DFT results

The reaction Si2H6(g) → SiH3* + SiH3* (dissociative adsorption) at the two atoms of one dimer (bare Si and bare Si) on otherwise H-covered Si(001)-2×1 (2.36 nm² cell) was studied in rev-vdW-DF2//r2SCAN+rVV10 (remark: r2SCAN+rVV10 missed its lab check on barriers), where its barrier height referenced to the adsorbed state equals 0.53 eV, its saddle-point energy relative to the separated reactants equals 0.10 eV, its activation energy of the reverse reaction equals 2.61 eV and its overall reaction barrier, maximum energy rise from any state to a subsequent state equals 0.53 eV.

Within HSE06-D3(BJ)//r2SCAN+rVV10, the reaction O-SiH(NMe2)2* → O-SiH(NMeCH2)* + HNMe2 (hydrogen transfer between ligands; following O-H* + SiH(NMe2)3 → O-SiH(NMe2)2* + HNMe2; the grafted Si is bonded to one O of the surface) on silanol-terminated SiO2(101) in the α-cristobalite structure, αOH = 4.9 OH/nm² (single silanols only) (A = 1.63 nm² per surface cell) (remark: not checked against measurements; a lower path may exist) is found to have a ΔE‡ of 2.60 eV.

The ligand transfer F* + AlCl(CH3)2 → Cl* + AlF(CH3)2, which hands Cl to a top Hf atom (originally bonded to 5 F and 3 O) on fluorine-terminated m-HfO2(-111) with a F surface density of 18.3 nm⁻² (surface area of 1.31 nm² per cell) was studied in rev-vdW-DF2//r2SCAN+rVV10 (remark: r2SCAN+rVV10 missed its lab check on barriers; a lower path may exist; the starting site has a lower form; the surface is metastable, as it has a lower form), where its E(TS) − E(adsorbed state) equals 0.75 eV, its transition-state energy vs. reactants at infinite separation equals -0.41 eV and its energy barrier of the back reaction from the adsorbed products equals 0.32 eV.

The etch step (*N)2(*NH)SiF + H2O(g) → (*N)2SiF(OH)···*NH2 (H2O adding across the Si-N back bond (to *NH)) on β-Si3N4(0001) with a mixed termination of 6.0 NH and 6.0 F per nm² (simulation cell of 1.50 nm²) was studied in RPBE//r2SCAN+rVV10 (remark: r2SCAN+rVV10 missed its lab check on barriers), where its E_act (adsorbed reactants → TS) equals 1.94 eV, its relative TS energy (separated reactants = 0) equals 1.89 eV and its reverse barrier height equals 0.65 eV.